Calculated properties

Formula; Space group; System; experimental value; Functional; Remark; Surface energy [J/m²]
Heusler TiRu2Al; Fm-3m; (110) surface, 4.3 Å film; -; r2SCAN; doubtful: it includes the strain energy of another functional's geometry; 2.55
NbMoN2 (11-20) surface; P-6m2; 7.3-Å-thick slab; -; PBEsol; -; 2.02
MgZnO2; P4/mmm; (110) surface, 4.2 Å film; -; PBEsol; -; 0.85
ZnGeN2 (zinc germanium nitride); R3m; (11-20) surface, 6.4-Å-thick slab; -; PET-OMAD-S (machine-learned potential); -; 1.26
MoC; F-43m; (110) surface, 8.2 Å film; -; PBEsol; -; 2.09
greenockite (cadmium sulphide); -; (11-20) surface, 4.2-Å-thick slab; -; PBE; -; 0.27
Heusler LiPd2Ga (110) surface; -; 8.4-Å-thick slab; -; LDA; doubtful: it includes the strain energy of another functional's geometry; 1.49
InTiF4 (110) surface; P-43m; 7.3-Å-thick slab; -; PBEsol; doubtful: it includes the strain energy of another functional's geometry; 0.06
FePt2Ni (110) surface; P4/mmm; 3.8-Å-thick slab; -; EAM (force field); -; 2.67
Al2PAs (11-20) surface; R3m; 7.9-Å-thick slab; -; PBE; -; 0.79
Ta; Im-3m; (111) surface, 3.8 Å film; Ta (Im-3m): mean surface energy 2.5 J/m² (solid at melting point); PBE; -; 2.64
β-Sn; I41/amd; (100) surface, 11.6 Å film; Sn (I41/amd): mean surface energy 0.685 J/m² (at the melting point); PBE+SOC; doubtful: it includes the strain energy of another functional's geometry; 0.38